rev-vdW-DF2 gives an ordered monolayer of the alkyne C12H5F17 (R-C≡CH → RCC* + ½ H2, R = 1H,1H,2H,2H-perfluorodecyl) on W(110) (clean surface) (2.83 molecules/nm², 1 per cell) a number of gauche torsions along the tails, Ng of 0 per cell, an average number of bonds formed with the substrate of 6 per molecule and an average adsorbate–substrate bond length d(C–W) of 2.22 Å.
rev-vdW-DF2 gives an ordered monolayer of the amine C18H39N (R-NH2 → RNH2*, R = octadecyl) on Mo(110) (clean surface) (4.09 molecules/nm², 2 per cell) a number of gauche torsions along the tails, Ng of 0 per cell, an average number of bonds formed with the substrate of 1 per molecule and an average adsorbate–substrate bond length d(N–Mo) of 2.33 Å.
rev-vdW-DF2 gives an ordered monolayer of the sulfonic acid C4H10O3S (R-SO3H → RSO3* + H*, R = butyl, H* on a surface anion) on TiO2(101) (anatase, clean surface) (5.17 molecules/nm², 2 per cell) a number of gauche torsions along the tails, Ng of 0 per cell, an average number of bonds formed with the substrate of 1 per molecule and an average adsorbate–substrate bond length d(O–Ti) of 1.97 Å.
rev-vdW-DF2 gives an ordered monolayer of the sulfonic acid C10H5F17O3S (R-SO3H → RSO3* + ½ H2, R = 1H,1H,2H,2H-perfluorodecyl) on Cu(111) (clean surface) (2.6 molecules/nm², 1 per cell) a number of gauche torsions along the tails, Ng of 0 per cell, an average number of bonds formed with the substrate of 3 per molecule and an average adsorbate–substrate bond length d(O–Cu) of 2.17 Å.